Simulation summary

We ran r²SCAN on C substituting for N in HfMoN in P3m1 (1 in 9) and found that its DOS within ~0.4 eV of EF is 0.350 states/eV per atom.
We ran r2SCAN+rVV10 on Ni substituting for Cu (next to 4 Cu, 2 Ge and 6 Zn) in Cu6Zn5Ge in P2/m (1 in 12) and found that its DOS within ~0.4 eV of EF is 0.236 states/eV per atom.
We ran HSE12 on an Auᵢ (q = 0) center in AuCu₂Sn₃ in P3̄m1, No. 164 (36-atom cell) and found that its DOS within ~0.4 eV of EF is 0.238 states/eV per atom.
We ran r²SCAN on Ca₃Mn₂CoRu₃P₆ in F222, No. 22 and found that its DOS within ~0.4 eV of EF is 0.516 states/eV per atom.
We ran rev-vdW-DF2 on TcF₂Cl₂ in Cmmm, No. 65 and found that its DOS within ~0.4 eV of EF is 0.961 states/eV per atom.
We ran BEEF-vdW on a Te(Se) center (site 2 of 5) in Nb₂Mo₂S₃Se₅ in P3m1, No. 156 (1 in 15) and found that its DOS within ~0.4 eV of EF is 0.447 states/eV per atom.
We ran r²SCAN on a Re(Fe) center in Ba₃RuFe₂O₉ in P3̄m1, No. 164 (1 in 4) and found that its DOS within ~0.4 eV of EF is 0.190 states/eV per atom, its electron spin polarization in an energy window around EF is -62.50 %, its total magnetization of the cell is 19 μB and its largest atomic spin magnetic moment is 3.967 μB.
When a neutral B interstitial in Ca3Pt6B2Si in C2/m (36-atom cell) is calculated with r²SCAN, the DOS within ~0.4 eV of EF is 0.312 states/eV per atom.
When Sn substituting for Zn in Mg4NiZn in Fmmm (1 in 4) is calculated with HISS, the DOS within ~0.4 eV of EF is 0.288 states/eV per atom.
When a W(Ti) center (next to 6 C) in Ti₈In₂C₃N₃ in P3̄m1, No. 164 (12.5% W) is calculated with HSE06, the DOS within ~0.4 eV of EF is 0.312 states/eV per atom.
When a Pt(Ir) center (site 1 of 2) in W₂Ir₃Co₃ in Amm2, No. 38 (1 in 12) is calculated with r2SCAN+rVV10, the DOS within ~0.4 eV of EF is 0.546 states/eV per atom, the electron spin polarization in an energy window around EF is 9.94 %, the total magnetization of the cell is 12.59 μB and the largest atomic spin magnetic moment is 1.450 μB.
When a Pt(Cu) center (site 2 of 3) in Y₆PdCu₅ in Cmmm, No. 65 (1 in 15) is calculated with HSE03, the DOS within ~0.4 eV of EF is 0.575 states/eV per atom.
We ran PBEsol on a Va(C) (q = 0) center (site 1 of 2) in Hf₄C₃O in Cmmm, No. 65 (32-atom cell) and found that its DOS within ~0.4 eV of EF is 0.272 states/eV per atom.
We ran HSE06 on N substituting for O (next to 1 Mo, 1 Ti and 1 V) in V2TiMoO8 in Immm (1 in 24) and found that its DOS within ~0.4 eV of EF is 0.073 states/eV per atom, its electron spin polarization in an energy window around EF is 99.90 %, its total magnetization of the cell is 11 μB and its largest atomic spin magnetic moment is 1.503 μB.
We ran TASK on La₃PdPtGe₄ in Cm, No. 8 and found that its DOS within ~0.4 eV of EF is 0.410 states/eV per atom.
When an Au(Ni) center (next to 2 Cr, 2 Fe and 8 Ni) in CrFeNi₆ in P4/mmm, No. 123 (1 in 24) is calculated with r2SCAN+rVV10, the DOS within ~0.4 eV of EF is 0.858 states/eV per atom, the electron spin polarization in an energy window around EF is 12.38 %, the total magnetization of the cell is 39.14 μB and the largest atomic spin magnetic moment is 3.231 μB.
We ran LDA on Li₃SrNb₄O₁₂ in Im3̄, No. 204 and found that its DOS within ~0.4 eV of EF is 0.145 states/eV per atom.
When a Va(Rh) (q = 0) center in FeRh₂Pt in P4/mmm, No. 123 (32-atom cell) is calculated with r²SCAN, the DOS within ~0.4 eV of EF is 0.789 states/eV per atom, the electron spin polarization in an energy window around EF is 1.49 % and the largest atomic spin magnetic moment is 3.466 μB.
When Ti₆CoRu₇Al₂ in C2, No. 5 is calculated with PBEsol, the DOS within ~0.4 eV of EF is 0.309 states/eV per atom, the isotropic shear modulus μ (Hill approximation) is 115.1 GPa, the VRH Young's modulus is 295.4 GPa, the ω_max(Γ) of the simulation cell is 400.3 cm-1, the enthalpy of mixing ΔH_mix from the I4/mmm end members Ti₃Ru₄Al and Ti₃Co₄Al is -10.06 meV/atom and the Poisson's ratio (Voigt–Reuss–Hill average) is 0.284.
We ran HSE06 on a Mg(Pd) (q = 0) center in BaMg₄Pd in Pmma, No. 51 (24-atom cell) and found that its DOS within ~0.4 eV of EF is 0.535 states/eV per atom.
We ran WC on an In(Si) center in Rh₃Si in I4/mcm, No. 140 (1 in 8) and found that its DOS within ~0.4 eV of EF is 0.909 states/eV per atom.
When a Mg(Ga) (q = 0) center in MgPd₅Ga₂ in I4/mmm, No. 139 (32-atom cell) is calculated with MGGAC, the DOS within ~0.4 eV of EF is 0.269 states/eV per atom.
When V13W3 in Amm2 is calculated with HSE06, the DOS within ~0.4 eV of EF is 1.131 states/eV per atom.
We ran HSE06 on a Va(S) (q = 0) center (next to 6 Sc) in Sc₂ZrS₃ in P6₃/mmc, No. 194 (36-atom cell) and found that its DOS within ~0.4 eV of EF is 0.333 states/eV per atom.